## CsRhSe2 (R-3m)
DFT-PBEsol results
effective mass of electrons: 0.27 m0

## monoclinic ordered As2S1.5Te1.5 (Cm, monoclinic), on the lattice of Sb4S3Te3
rev-vdW-DF2 results
computed minimum direct band gap: 0.363 eV